DFT results

[PBEsol on r2SCAN geometries] TiSi (Pnma), iron diffusion by exchange with a vacancy, substituting for Ti, with an Ti vacancy partner, cell setting b < c < a (remark: the same calculation in r2SCAN missed its lab check): activation energy of diffusion at a fixed vacancy concentration = 2.87 eV
[RPBE on r2SCAN geometries] ZrN (Fm-3m), Os migration by the vacancy mechanism, on Zr's site, paired with a vacancy of Zr (remark: the same calculation in r2SCAN missed its lab check; a structure wasn't relaxed in its final electronic state): activation energy of diffusion at a fixed vacancy concentration = 2.19 eV